DFT results

When the reaction Rh(cod)(Cp)* → Rh(cod)* + (Cp)* on Rh(211) precovered with 7.9 O per nm² (1.78 nm² cell, cod: 1,5-cyclooctadiene) is calculated with harmonic transition-state theory on rev-vdW-DF2 (remark: this method missed its lab check on clean surfaces' barriers; the surface itself rearranges; the layer rearranges into a higher form than its reference, and a lower one may exist; an adsorbate's ring lies on the surface, and has nearly left its metal; may be too fast, as any rise to the separated fragments isn't counted), the log10 of the forward rate constant in s⁻¹ (200 °C) is 13.0, the log10 of the forward rate constant in s⁻¹ (300 °C) is 13.1 and the log10 of the forward rate constant in s⁻¹ (400 °C) is 13.1.
We ran HSE06 + transition-state theory with r2SCAN prefactors on oxygen vacancy in amorphous In–Ga–Zn–O (In:Ga:Zn = 1:2:1) (171-atom supercell, sample 3) (remark: a learned potential made the glass; not checked against measurements; corrected for the glass's own relaxation) and found that its log10 of the diffusivity's Arrhenius prefactor in cm²/s (charge +2, 100 to 400 °C) is -2.5.
When the reaction SiH3* → SiH2* + H* (decomposition of an adsorbed fragment; the group's H moves to a surface As atom that is three or more bonds from its site, and its Si atom bonds to a surface Ga atom that is two bonds from its site) at a threefold atom at the trench's edge and the dimer atom that it bears (Ga-SiH3 and As-H) on otherwise adsorbate-free β2(2×4) GaAs(001) (2.55 nm² simulation cell) is calculated with RPBE//r2SCAN+rVV10 (remark: not checked against measurements), the reaction energy is 1.00 eV.
When a Zn atom (bonded to 5 O; 3.64 Å from the defect) at interstitial H (charge +1; as a hydroxyl; nearest metals Zn at 2.6 Å, In at 2.6 Å, Ga at 2.6 Å, In at 2.7 Å and Zn at 2.8 Å) in amorphous InGaZnO4 (a-InGaZnO4) is calculated with HSE06 on r2SCAN geometries (remark: such values missed their lab check; a learned potential made the glass; includes a lasting rearrangement of the glass), the quadrupole coupling C_Q of ⁶⁷Zn is -24.1 MHz.
When AsH3-adsorbed hydroxylated bixbyite In2O3 (111) surface, 3.4 bridging OH groups/nm² (coverage 0.56 per nm², reacted: split into AsH2 (on O) and H (on O), 1 As-H bond opened) is calculated with r2SCAN+rVV10 (remark: not checked against measurements; electrons probably enter the slab's conduction band, so it's sensitive to the cell and method; other products may be lower), the reactive adsorption energy from the gas (negative if exothermic) is -0.40 eV.
We ran LAK on r2SCAN geometries on an O atom (bonded to 3 Ga; to 2 Ga and 1 Zn without the defect; 2.47 Å from the defect) at interstitial H (charge -1; as a hydroxyl; nearest metals Ga at 2.4 Å, Ga at 2.5 Å, Ga at 2.9 Å, Ga at 3.0 Å and Ga at 3.2 Å) in amorphous Ga-Zn oxide (Ga:Zn = 5:1) (remark: such values missed their lab check; a learned potential made the glass; metals trap two of the electrons; includes a lasting rearrangement of the glass) and found that its quadrupole coupling C_Q of ¹⁷O is 5.43 MHz.
When the reaction Ti(N(CH3)2)3(Cp)* → Ti(cyclo[CCHCHCHCH])(N(CH3)2)3* + H* on Si/Ti-terminated C54-TiSi2(131) (axes a < b < c) is calculated with harmonic transition-state theory on r2SCAN+rVV10//rev-vdW-DF2 (remark: the same calculation in rev-vdW-DF2 missed its lab check on barriers; an adsorbate's ring lies on the surface, and has nearly left its metal; the barrier may be too low, as DFT didn't follow the whole path), the log10 of the forward rate constant in s⁻¹ (200 °C) is 12.4, the log10 of the forward rate constant in s⁻¹ (300 °C) is 12.4, the log10 of the forward rate constant in s⁻¹ (400 °C) is 12.4 and the log10 of the backward rate constant in s⁻¹ (300 °C, per site at unit coverages) is 6.9.
When Nb on Hf's site next to interstitial N in monoclinic HfO2 (P21/c) (charge -1, spin 1/2, about C1 symmetry, nucleus: Nb with 7 O at 2.00 to 2.33 Å and 1 N at 2.10 Å, part of the defect and with the most spin) is calculated with DFT-HSE06 (remark: this charge is never the stable one), the net spin on the atom (in its Voronoi cell) is 0.795 electrons, the net s spin on the atom (in its PAW sphere) is 0.006 electrons, the net p spin on the atom (in its PAW sphere) is 0.007 electrons and the net d spin on the atom (in its PAW sphere) is 0.769 electrons.
When Cu_Sc substitutional defect at the coincidence-site interface of Al3Sc(111) and Ta-terminated WC-structured TaN(0001) (solute coverage 1 atom per 0.87 nm², 1:4 coincidence cell, 0° rotation, TaN strained -1.6% and -1.6%) is calculated with DFT-PBEsol (remark: the same calculation in r2SCAN missed its lab check; an idealized interface, with no sites tried inside the TaN; the conductor would break within itself first), the Rice-Wang change in the work of separation per solute atom (negative if embrittling) (solute on the TaN fracture surface) is 0.64 eV.
We ran DFT-HSE06 on the Hf-Zr pair (Hf_Al–Zr_Al) in AlN (aluminium nitride) (charge -1, spin 1/2, about Cs symmetry, nucleus: Zr with 5 N at 2.11 to 2.67 Å, part of the defect and with the most spin) (remark: hardly checked against measurements for such a metal; much of the isotropic part may be the PAW potential's error; the isotropic part is numerically unsure by about 3 MHz; the orbital term is left out, and may be large; the isotropic part lacks core polarization) and found that its principal ⁹¹Zr hyperfine value (smallest in size) is -7.98 MHz, its principal ⁹¹Zr hyperfine value (middle in size) is -11.6 MHz and its principal ⁹¹Zr hyperfine value (largest in size) is 19.3 MHz.
We ran DFT-HSE06 on the C-C pair (C_Si–C_i) in 4H-carborundum (P6_3mc, No. 186) (4H polytype, charge +1, spin 1/2, on the quasi-cubic site of Si, about Cs symmetry, nucleus: Si with 4 C at 1.86 to 1.89 Å, 2.6 Å from the atom with the most spin, mean of 2 alike) (remark: the isotropic part lacks core polarization) and found that its isotropic ²⁹Si hyperfine coupling a is -53.1 MHz and its axial ²⁹Si hyperfine coupling b (A∥ = a + 2b) is -2.92 MHz.
We ran rev-vdW-DF2 on the elementary step AlH(CH3)2* → AlH(CH3)* + CH3* on Al3Sc(111) (Al/Sc termination) precovered with 8.6 Cl per nm² (periodic surface cell of 1.16 square nanometres) (remark: this method missed its lab check on clean surfaces' barriers; it binds differently on the clean surface) and found that its energy of the transition state less that on the clean surface, both relative to the gas is 1.04 eV.
When the overall reaction ZrI4(g) + 4 SiH2Cl2(g) = ZrSi2(s) + 2 SiI2(g) + 8 HCl(g) is calculated with optB88-vdW//rev-vdW-DF2 (remark: this method missed its lab check, putting depositions too far uphill), the electronic reaction energy is 9.54 eV, the reaction free energy with each gas at 1 bar (200 °C) is 6.24 eV, the reaction free energy with each gas at 1 bar (300 °C) is 5.60 eV and the reaction free energy with each gas at 1 bar (400 °C) is 4.95 eV.
We ran rev-vdW-DF2//r2SCAN+rVV10 on the removal of one surface atom as H2O(g) on rearranged form of fluorinated α-Al2O3(1-102), with terminal F and bridging F, after adsorbing 1.6 HF per nm² (in-plane supercell area: 1.22 nm2) (remark: not checked against measurements; a rebuilt layer, which a real surface needn't reach; an upper bound) and found that its removal energy (at the easiest site found, with any ligands taken from the surface) is 3.26 eV.
When the surface reaction CH3CH2I_ads → C2H5_ads + I_ads on Mo(110) with 8.9 × 10¹⁴ cm⁻² of preadsorbed Cl (periodic surface cell of 1.12 square nanometres) is calculated with r2SCAN+rVV10//rev-vdW-DF2 (remark: the same calculation in rev-vdW-DF2 missed its lab check on clean surfaces' barriers; the layer rearranges into a higher form than its reference, and a lower one may exist; the barrier may be too high, as the path starts above the reactants' lowest state; the saddle is mainly another motion than the bond's breaking), the reverse activation barrier from the separately adsorbed products is 1.10 eV.
We ran DFT-PBEsol on the band of the rock of CH2 bonded to C and N (mixed with the rock of CH3 bonded to C; the lower in wavenumber of 2 such; 3 modes per cell) at the reacting site after the step O-H* + Hf(NEtMe)4 → O-Hf(NEtMe)3* + HNEtMe on Si(100)-(2×1) surface made up of H–Si–Si–OH dimers with all OH groups on one side of the row (slab model with a cell area of 1.2 nm²) (remark: not checked against measurements; the product may have lower forms) and found that its infrared intensity (per cell, field normal to the surface) is 2.3 km/mol.
When the band of the antisymmetric N-H stretch of NH2 bonded to Hf (one mode per cell) at the reacting site before the step N-HfCl2(NH2)* + NH3 → N-HfCl(NH2)2* + HCl (earlier: HfCl4 binds at N-H and loses Cl as HCl, then NH3 replaces the grafted group's Cl with NH2, releasing HCl) on β-Si3N4(0001) with 6.0 NH2 and 6.0 NH per nm² (1.5 nm² cell) is calculated with rev-vdW-DF2 (remark: such values missed their lab check in r2SCAN+rVV10), the harmonic wavenumber is 3420 cm-1.
We ran r2SCAN+rVV10//rev-vdW-DF2 on the reaction Ru(chd)(CO)* → Ru(chd)* + CO* on Ru(10-11) (chd: 1,3-cyclohexadiene) (remark: the same calculation in rev-vdW-DF2 missed its lab check; an adsorbate's ring lies on the surface, and has nearly left its metal; the barrier may be far too high, as the path may not begin at the reactant's lowest pose) and found that its activation barrier from the adsorbed reactant is 0.60 eV.
We ran LAK on r2SCAN geometries on a Zn atom (bonded to 5 O; 2.85 Å from the defect) at interstitial H (charge -1; as H on metal; nearest metals In at 1.8 Å, In at 2.7 Å, Zn at 2.8 Å, Zn at 2.9 Å and Zn at 3.5 Å) in non-crystalline In–Ga–Zn oxide with [In]:[Ga]:[Zn] = 2:1:1 (remark: such values missed their lab check; a learned potential made the glass; usually not the lowest form at this charge) and found that its quadrupole coupling C_Q of ⁶⁷Zn is -23.6 MHz.
We ran DFT-r2SCAN on Be on Zr's site in Pb2ZrTiO6 (R3m) and found that its distance from the Be atom to its nearest neighbour, O (charge -2) is 1.55 Å and its displacement of the Be atom from the lattice site (charge -2) is 0.94 Å.
When Mo(CO)6 adsorbed on the I-precovered (4.8 nm⁻²), Si-terminated (112) surface of tetragonal MoSi2 (periodic surface cell of 1.65 square nanometres) is calculated with optB88-vdW//rev-vdW-DF2 (remark: the same calculation in rev-vdW-DF2 missed its lab check on clean surfaces), the adsorption energy (negative if bound) is -0.51 eV.
We ran r2SCAN molecular dynamics on one impact of a neutral 25 eV Kr atom on single WSe2 sheet (at normal incidence onto a 0 K slab, trajectory passing 0.51 Å from Se at the top and 1.48 Å from W 1.7 Å lower, depths measured from the host's highest atom, positive downward, negative above) (remark: one trajectory, not a mean) and found that its distance from the projectile to its nearest atom (at 73.6 fs) is 2.51 Å, its distance from the projectile to its nearest atom (at 107 fs) is 2.89 Å, its distance from the projectile to its nearest atom (at 135.2 fs) is 3.26 Å, its distance from the projectile to its nearest atom (at 161.4 fs) is 3.69 Å and its distance from the projectile to its nearest atom (at 187.3 fs) is 4.31 Å.
We ran r2SCAN + harmonic transition-state theory on F migration by the interstitial mechanism in MoN (Pnma) (in the fastest direction, along [010], under 1 bar of F2, as if the solution stayed dilute and no compound formed) (remark: not checked against measurements; the defect's cell may have distorted, which slightly raises its energy; the small cell strains the saddle, raising its energy) and found that its log10 of the permeability in atoms/(m s) (100 °C) is -24.9, its log10 of the permeability in atoms/(m s) (400 °C) is -6.1 and its log10 of the permeability in atoms/(m s) (800 °C) is 2.7.
When O on C's site in C (Fd-3m) (net spin 0 μB at charge 0 and 1 μB at charge -1) is calculated with HISS (remark: the spin is unsure; may be a broken-symmetry spin state; other motions may carry the capture; such barriers missed their lab check, and real ones can be far lower), the Marcus capture barrier (electron capture at charge 0) is 1.09 eV.